Computed values

Ta2Zn3O8 (C2/c)
functional: r2SCAN+D3(BJ)-ATM
energy of formation: -2.45 eV per atom

Zn2Sr4N2AsP (Pm)
functional: DFT-PBEsol
energy of formation: -0.86 eV per atom

Li8Rh4Al3Ga (P-43m)
functional: SCAN+rVV10
energy of formation: -0.56 eV per atom

Ga2In2Ti2Ca (Imm2)
functional: DFT-HSE06
energy of formation: -0.34 eV per atom

Mg4CuGa (C2/c)
functional: r2SCAN+SOC
remark: doubtful: it includes the strain energy of another functional's geometry
energy of formation: -0.09 eV per atom

Rh3RuLa2Si2P2 (C2)
functional: MACE-MPA-0 (machine-learned potential)
energy of formation: -1.10 eV per atom

MoCu2Cl6 (R3), 2D sheet, 1 layer
functional: vdW-DF2
remark: doubtful: it includes the strain energy of another functional's geometry
energy of formation: -0.89 eV per atom

Ti2SbTe2 (R-3m), 2D sheet, 1 layer
functional: HSE06+D3(BJ)
remark: doubtful: it includes the strain energy of another functional's geometry
energy of formation: -0.50 eV per atom

TaHfS2Se2 (Cm), 2D sheet, 1 layer
functional: HSE06+D3(BJ)
remark: doubtful: it includes the strain energy of another functional's geometry
energy of formation: -1.17 eV per atom

Cu7Ni5 (P3m1)
functional: DFT-HSE06
remark: doubtful: it includes the strain energy of another functional's geometry
energy of formation: 0.02 eV per atom

GaCo3Fe2 (P-3m1)
functional: PET-OMat-S (machine-learned potential)
energy of formation: -0.17 eV per atom

HgIr3La2 (R-3m)
functional: DFT-HSE06
energy of formation: -0.55 eV per atom